* hydroxylated wz-ZnO(0001) (5.6 μ-OH nm⁻²), surface Zn atom (bonded to 3 O, and to N of the adsorbate; 1.1 Å below the adsorbate-free surface's top heavy atom) beside the adsorbed product of the step O-Sn(iPr)(NMe2)2* + H2O → O-Sn(iPr)(NMe2)(OH)* + HNMe2 (earlier: Sn(iPr)(NMe2)3 binds at O-H and loses NMe2 as HNMe2), adsorbed at an areal density of 0.92/nm²: PBEsol ΔSCF on r2SCAN+rVV10 geometries (remark: its lab check passed, but had no case like this; the slab has an unscreened polarization field; the slab's own field lowers the top's lines by roughly 0.2 eV against the substrate's; the product may have lower forms) Zn 2p3/2 binding energy shift relative to the substrate peak 0.21 eV